DFT results

Hf3Si3V2(21-30) surface in #193 by r²SCAN -> surface energy per unit area 2.5 J/m2
Sr2BeTiO5 in Imma by r²SCAN -> elastic shear modulus 94 GPa, Young's modulus 233 GPa
MgSnO2(OH)2 in Pm, (001) surface by r2SCAN+rVV10 -> surface energy per unit area 0.8 J/m2
Ba7BiCu4Ir4O24 in #81 by r2SCAN+U -> magnetic moment per atom 0.0 Bohr magnetons per atom
MgGeP2 in I-42d by r²SCAN -> calculated band gap 1.7 eV [experimental value: MgGeP2 (sphalerite, F-43m): band gap 2.0 eV]
Ba4KS4Si in #50, neutral S vacancy (V_S), S-rich regime by r²SCAN -> defect formation energy 4.9 eV
BiCu2O3 in #11 by r2SCAN+U+rVV10 -> E_f -0.9 eV per atom
Au2C2Ta3(0001) surface in #164 by r²SCAN (remark: on (0001), next to Au) -> r2SCAN H2O(g) dissociative chemisorption barrier 1.25 eV, r2SCAN activation energy for dissociation of adsorbed H2O 1.56 eV, ETS(H2O dissociation, r²SCAN) 1.25 eV, EFS(H2O dissociation, adjacent fragments, r²SCAN) 0.73 eV
SbSeSi4TiZr2 in #38 by r²SCAN -> average volume per atom 18 Å^3/atom
BaCdMoO6Sr in #4 by r2SCAN+rVV10 -> D_calc 6.30 g/cm3, signed distance to the hull of all other phases (positive above) 11 meV/atom, E_coh 5.41 eV per atom
AsOYZn in #129 by r2SCAN+rVV10 -> D_calc 5.99 g/cm3, signed distance to the hull of all other phases (positive above) -39 meV/atom, E_coh 5.04 eV per atom
GaN4SbZn2 in #33 by r2SCAN+rVV10 -> magnetic moment per atom 0.0 Bohr magnetons per atom
Bi2MgZr3 in #129 by r2SCAN+rVV10 -> calculated band gap 0.0 eV
As12Sb10SnTcTe36 in #6 by r2SCAN+rVV10 -> average volume per atom 31 Å^3/atom
Ir2Ru3V(021) surface in #63 by r²SCAN -> surface energy per unit area 3.1 J/m2
C3CaHf8N7Sm(113) surface in #10 by r²SCAN (remark: on (113), with the saddle 0.25 eV below the gas) -> r2SCAN NH3(g) dissociative chemisorption barrier 0.00 eV
Bi2CdO4 in #12 by r2SCAN+rVV10 -> E_f -1.3 eV per atom
GeTe in #156 by rev-vdW-DF2 -> magnetic moment per atom 0.0 Bohr magnetons per atom
normal spinel Mg2O4Sn by HSE -> E_f -2.3 eV per atom
HoMnO3 in Pnma by r2SCAN+U -> D_calc 7.94 g/cm3, signed distance to the hull of all other phases (positive above) 12 meV/atom
NbSe8Ti4 in #164 by r²SCAN -> E_f -1.3 eV per atom
O13Ti2W3 in #20 by r2SCAN+U -> average volume per atom 13 Å^3/atom
MoGeSi in P4/nmm by r²SCAN -> E_f -0.3 eV per atom
Mn7Ge2Si in I4/mmm by r²SCAN -> bulk modulus 114 GPa